{"formula": "Mg1 Pb1 Se5 Sn3", "sg": "Cm", "case": "uniaxial [001] strain of -0.5%", "xc": "r2SCAN", "volume [Å³ per atom]": 27}
{"formula": "Mo3 Ti4", "sg": "C2/m", "case": "(100) in-plane biaxial strain of +1.5%", "xc": "r2SCAN", "volume [Å³ per atom]": 16}
{"formula": "Ga1 H1 S1", "sg": "P1", "xc": "rev-vdW-DF2", "volume [Å³ per atom]": 19}
{"formula": "Ba1 O8 Ti1 V2", "sg": "P-3m1", "xc": "r2SCAN", "elastic constant C33 [GPa]": 101.1, "elastic constant C44 [GPa]": 33.11, "Poisson's ratio (Hill average)": 0.303, "longitudinal speed of sound in a polycrystal [km/s]": 5.852, "transverse speed of sound in a polycrystal [km/s]": 3.111, "elastic Debye temperature [K]": 414.1}